Simulation summary

B3LYP-D4/C-PCM with no outer waters predicts that aqueous [GaF3(OH)(H2O)]⁻ (trigonal bipyramidal, singlet) has a shortest Ga–F bond distance of 1.839 Å, a greatest distance from Ga to a bonded F atom of 1.867 Å, a length of the Ga–O(H) bond of 1.845 Å and a distance between gallium and the coordinated water oxygen of 2.296 Å.